Calculated properties

formula & symmetry & case & functional & calculated band gap [eV] & experiment \\
\hline
ScInAl$_2$N$_4$ (11$\bar{2}$0) & R$\bar{3}$m & 7.7 Å thick film & rev-vdW-DF2 & 0.0 & - \\
Al2B4P5N & C222 & - & RPBE & 0.5 & - \\
diamond cubic Si & Fd-3m & - & HSE06@PBE & 1.1 & band gap = 1.12 eV (adamantine, 300 K) \\
GdCo5 & P6/mmm & - & GGA-PBE & 0.0 & - \\